DFT results

We ran r²SCAN+rVV10 on (NH4)4(CO3)(HCO3)2·H2O (space group Fmm2) and found that its mean C Bader volume is 3.4 Å3, its mean H Bader volume is 2.2 Å3, its mean O Bader volume is 16.4 Å3 and its mean N Bader volume is 15.2 Å3.

We ran DFT (r2SCAN) on I1 O6 Rb1 Sr2 (space group P21/c) and found that its mean Rb Bader volume is 24.1 Å3, its mean Sr Bader volume is 17.9 Å3, its mean I Bader volume is 8.4 Å3 and its mean O Bader volume is 15.7 Å3.

When Mn11 Si5 (space group Pm-3m) is calculated with DFT (r2SCAN), the mean Mn Bader volume is 10.6 Å3 and the mean Si Bader volume is 12.2 Å3.

We ran DFT (r2SCAN) on Cu2 Ti1 Zn1 (space group F-43m) and found that its mean Ti Bader volume is 10.2 Å3, its mean Cu Bader volume is 14.0 Å3 and its mean Zn Bader volume is 14.1 Å3.

When As1 Cu2 Mg1 Se4 (space group I-42m) is calculated with DFT (r2SCAN), the mean Cu Bader volume is 15.3 Å3, the mean Mg Bader volume is 7.1 Å3, the mean As Bader volume is 21.5 Å3 and the mean Se Bader volume is 32.1 Å3.

When Ag1 Ge1 In1 S3 (space group Cmcm) is calculated with DFT (r2SCAN), the mean Ag Bader volume is 21.9 Å3, the mean In Bader volume is 14.8 Å3, the mean Ge Bader volume is 18.1 Å3 and the mean S Bader volume is 25.2 Å3.

We ran DFT (r2SCAN) on Eu1 H2 Mn1 N1 (space group P4/mmm) and found that its mean Eu Bader volume is 16.4 Å3, its mean Mn Bader volume is 9.8 Å3, its mean N Bader volume is 12.4 Å3 and its mean H Bader volume is 6.3 Å3.

When Al3 Au1 La3 Sn2 (space group P-62m) is calculated with DFT (r2SCAN), the mean La Bader volume is 23.9 Å3, the mean Au Bader volume is 32.0 Å3, the mean Al Bader volume is 19.0 Å3 and the mean Sn Bader volume is 34.5 Å3.

We ran r²SCAN+rVV10 on Ba1 Cl9 Mg2 Rb3 (space group P-3m1) and found that its mean Rb Bader volume is 28.9 Å3, its mean Ba Bader volume is 26.9 Å3, its mean Mg Bader volume is 5.5 Å3 and its mean Cl Bader volume is 33.4 Å3.

When As6 Sc5 Zr5 (space group Amm2) is calculated with DFT (r2SCAN), the mean Sc Bader volume is 13.0 Å3, the mean Zr Bader volume is 17.3 Å3 and the mean As Bader volume is 26.8 Å3.

We ran DFT (r2SCAN) on SrMgB12 (space group P4/mmm) and found that its mean Sr Bader volume is 16.5 Å3, its mean Mg Bader volume is 7.0 Å3 and its mean B Bader volume is 9.9 Å3.

When B7 Li5 O14 Rb2 (space group Ama2) is calculated with DFT (r2SCAN), the mean Rb Bader volume is 26.6 Å3, the mean Li Bader volume is 2.9 Å3, the mean B Bader volume is 1.6 Å3 and the mean O Bader volume is 16.1 Å3.

When Cu9 Ni4 Sc11 (space group Cmmm) is calculated with DFT (r2SCAN), the mean Sc Bader volume is 11.4 Å3, the mean Ni Bader volume is 18.7 Å3 and the mean Cu Bader volume is 21.1 Å3.

When Fe1 K2 Li3 O4 (space group P21/c) is calculated with r²SCAN+U, the mean K Bader volume is 18.1 Å3, the mean Li Bader volume is 3.0 Å3, the mean Fe Bader volume is 9.8 Å3 and the mean O Bader volume is 17.3 Å3.

When Ce1 Na2 Te4 Y1 (space group P2/m) is calculated with r²SCAN+rVV10, the mean Na Bader volume is 10.2 Å3, the mean Ce Bader volume is 22.5 Å3, the mean Y Bader volume is 16.7 Å3 and the mean Te Bader volume is 49.8 Å3.

We ran DFT (r2SCAN) on Fe1 Rh9 Ti2 (space group P4/mmm) and found that its mean Ti Bader volume is 8.8 Å3, its mean Fe Bader volume is 10.0 Å3 and its mean Rh Bader volume is 15.3 Å3.

When Cl6 Hf1 Hg3 Se2 (space group P-3m1) is calculated with r²SCAN+rVV10, the mean Hg Bader volume is 24.0 Å3, the mean Hf Bader volume is 11.4 Å3, the mean Se Bader volume is 30.8 Å3 and the mean Cl Bader volume is 31.6 Å3.

We ran DFT (r2SCAN) on CaTa4Se8 (space group R-3m) and found that its mean Ca Bader volume is 14.2 Å3, its mean Ta Bader volume is 13.9 Å3 and its mean Se Bader volume is 30.2 Å3.

When C2 Ge1 Sb1 Ta4 (space group P-6m2) is calculated with DFT (r2SCAN), the mean Ta Bader volume is 13.1 Å3, the mean Ge Bader volume is 19.7 Å3, the mean C Bader volume is 11.8 Å3 and the mean Sb Bader volume is 23.8 Å3.

We ran DFT (r2SCAN) on cubic BaOsO3 and found that its mean Ba Bader volume is 20.4 Å3, its mean Os Bader volume is 11.5 Å3 and its mean O Bader volume is 11.2 Å3.

We ran DFT (r2SCAN) on F2 La2 O1 Se1 (space group R-3m) and found that its mean La Bader volume is 19.1 Å3, its mean O Bader volume is 15.9 Å3, its mean Se Bader volume is 33.0 Å3 and its mean F Bader volume is 12.0 Å3.

We ran r²SCAN+rVV10 on Bi1 Cd2 Cs1 K1 Sb1 (space group P3m1) and found that its mean Cs Bader volume is 42.3 Å3, its mean K Bader volume is 22.7 Å3, its mean Cd Bader volume is 31.0 Å3, its mean Bi Bader volume is 49.7 Å3 and its mean Sb Bader volume is 48.6 Å3.

We ran DFT (r2SCAN) on YRhIr (space group Imma) and found that its mean Y Bader volume is 14.2 Å3, its mean Rh Bader volume is 18.2 Å3 and its mean Ir Bader volume is 20.7 Å3.

When F10 O1 Rb2 Sb2 (space group P21/c) is calculated with DFT (r2SCAN), the mean Rb Bader volume is 26.2 Å3, the mean Sb Bader volume is 8.3 Å3, the mean O Bader volume is 16.4 Å3 and the mean F Bader volume is 16.2 Å3.